Computed values

Compound; Symmetry; Case; Functional; Mean in-plane normal stress in the tension-positive convention [GPa]
Sn2GeTe3; P-3m1; -2% biaxial strain in the (0001) plane; PBEsol; -1.496
HfSiC2; P3m1; +1.5% biaxial strain in the (0001) plane; PBE; 4.727
tetragonal BaO6SrZr2; P4/mmm; (001) plane strained biaxially by -2%; PBEsol; -8.356
cubic perovskite CsF3Hg; -; +2.4% (001) biaxial strain, out-of-plane dimension fixed; RPBE; 1.841
NbWS3Se; C2/m; +0.75% biaxial strain in the (100) plane; GFN1-xTB (tight binding); 1.192
pyrochlore Bi2Sn2O7; Fd-3m; +4.5% biaxial strain in the (001) plane, other dimensions held; PBEsol; 14.07
SbGaSe2Te; C2/m; +3% biaxial strain in the (100) plane, other dimensions held; PBE+D3(BJ); 2.861
β-gallium(II) sulfide; -; +2% (0001) biaxial strain, out-of-plane dimension fixed; PBE+D3(BJ); 2.554
cubic Ba4HfO12Zr3; Im-3m; +2% (001) biaxial strain, out-of-plane dimension fixed; LDA; 7.860
monoclinic hafnium titanate (HfTiO4); C2/m; +1.6% (001) biaxial strain, out-of-plane dimension fixed; PBEsol; 6.426
Ga5BAs6; P3m1; +1.5% biaxial strain in the (10-10) plane; PBEsol; 2.215
trigonal zinc germanium nitride (ZnGeN2); P3m1; (10-10) plane strained biaxially by +2.4%; revPBE+D3(BJ); 6.765
tetragonal rutile tin dioxide; -; +3% (001) biaxial strain, out-of-plane dimension fixed; LDA; 10.60
rhombohedral Al2AsSb; R3m; +1.5% (0001) biaxial strain, out-of-plane dimension fixed; LDA; 2.154
SnGeSe4; P2/m; +1.5% biaxial strain in the (100) plane; PBE+D3(BJ); 1.459
orthorhombic AlGa2In2Sb5; Imm2; (001) plane strained biaxially by +3%; PBE; 1.774